DFT results

## ordered Ga$_{0.5}$Al$_{0.5}$N (P3m1), neutral N vacancy ($\mathrm{V_{N}}$) (site 4 of 6), 48-atom cell, chemical potentials of the pure elements
GGA-PBEsol results
defect formation energy: 3.7 eV

## ScGaAlInO$_6$ (R3), neutral Al-on-In antisite ($\mathrm{Al_{In}}$), 40-atom cell, chemical potentials of the pure elements
DFT-LDA results
defect formation energy: -3.4 eV